Calculated properties

methylated amorphous SiO2 with 2.8 × 10¹⁴ Si-CH3/cm² and 1.4 × 10¹⁴ OH/cm² (SiOCH model), dicarbonyl(cyclopentadienyl)cobalt adsorbed on a full inhibitor layer of bis(dimethylamino)dimethylsilane (bound by SiMe2(NMe2)2 + H* → SiC4H12N* + C2H7N; 0.7 per nm²), 10 Pa gas pressure, 1.45 nm² cell | transition-state theory on optB88-vdW//r2SCAN+rVV10 (remark: not checked against measurements; one patch of a glass that a learned potential made; the slab may have a lower form; with estimated vibrations) | log10(equilibrium coverage) of the molecularly adsorbed species at 250 °C, as a fraction of sites and with reactions neglected: -6.9